Li2SrNpCl8 in P2/m by r²SCAN+U → electrons per atom (filled shells, Np 6d) 2.1, electrons per atom (filled shells, Np 5f) 3.8, band centre from the valence band top (filled shells, Np 5f) -0.85 eV, electrons per atom (filled shells, Cl 3p) 5.5, band centre from the valence band top (filled shells, Cl 3p) -1.45 eV
HoRhSn in P-62m by r2SCAN → electrons per atom (filled shells, Sn 5p) 2.8, band centre from the Fermi level (filled shells, Sn 5p) -2.83 eV
orthorhombic Y4AgInO in Cmcm by r2SCAN → electrons per atom (filled shells, In 5p) 2.7, band centre from the Fermi level (filled shells, In 5p) -1.52 eV, electrons per atom (filled shells, O 2p) 4.9, band centre from the Fermi level (filled shells, O 2p) -5.91 eV
monoclinic Y2CrC2 in C2/m by r2SCAN → electrons per atom (filled shells, Y 4d) 1.9, electrons per atom (filled shells, Cr 3d) 4.9, band centre from the Fermi level (filled shells, Cr 3d) -2.37 eV, electrons per atom (filled shells, C 2p) 3.3, band centre from the Fermi level (filled shells, C 2p) -2.76 eV
Rb2KInCl6 in P21/c by r²SCAN+rVV10 → electrons per atom (filled shells, Rb 4p) 6.0, band centre from the valence band top (filled shells, Rb 4p) -8.19 eV, electrons per atom (filled shells, K 3p) 6.0, band centre from the valence band top (filled shells, K 3p) -10.92 eV, electrons per atom (filled shells, In 5s) 0.8, band centre from the valence band top (filled shells, In 5s) -5.59 eV
C10H19Cl2N5O2 in P21 by r²SCAN+rVV10 → electrons per atom (filled shells, C 2p) 2.7, band centre from the valence band top (filled shells, C 2p) -5.06 eV, electrons per atom (filled shells, H 1s) 0.6, band centre from the valence band top (filled shells, H 1s) -5.82 eV, electrons per atom (filled shells, O 2p) 4.7, band centre from the valence band top (filled shells, O 2p) -2.76 eV
SrAcVO4 in I4mm by r²SCAN+U → electrons per atom (filled shells, O 2p) 5.0, band centre from the valence band top (filled shells, O 2p) -3.61 eV
Co3Pt12Zn in P4/mmm by r2SCAN → electrons per atom (filled shells, Co 3d) 7.5, band centre from the Fermi level (filled shells, Co 3d) -2.78 eV, electrons per atom (filled shells, Pt 5d) 9.0, band centre from the Fermi level (filled shells, Pt 5d) -3.57 eV, electrons per atom (filled shells, Zn 3d) 10, band centre from the Fermi level (filled shells, Zn 3d) -7.24 eV
Ag2GeSiS4 in Pmn21 by r2SCAN → electrons per atom (filled shells, Ag 4d) 9.8, band centre from the valence band top (filled shells, Ag 4d) -3.01 eV, electrons per atom (filled shells, Ge 4s) 1.8, band centre from the valence band top (filled shells, Ge 4s) -6.61 eV, electrons per atom (filled shells, Ge 4p) 1.9, electrons per atom (filled shells, Si 3p) 2.2
trigonal RbNaZrCl6 in P-31c by r²SCAN+rVV10 → electrons per atom (filled shells, Rb 4p) 6.0, band centre from the valence band top (filled shells, Rb 4p) -8.07 eV, electrons per atom (filled shells, Zr 4d) 2.3, electrons per atom (filled shells, Cl 3p) 5.5, band centre from the valence band top (filled shells, Cl 3p) -1.03 eV
rhombohedral CoRh2TiO6 in R3 by r²SCAN+U → electrons per atom (filled shells, O 2p) 4.9, band centre from the valence band top (filled shells, O 2p) -4.49 eV
Tl2Hg2PtBr8 in C2/m by r²SCAN+rVV10 → electrons per atom (filled shells, Tl 6s) 2.0, band centre from the valence band top (filled shells, Tl 6s) -3.86 eV, electrons per atom (filled shells, Tl 6p) 0.8, electrons per atom (filled shells, Hg 5d) 9.9, band centre from the valence band top (filled shells, Hg 5d) -6.58 eV, electrons per atom (filled shells, Pt 5d) 8.8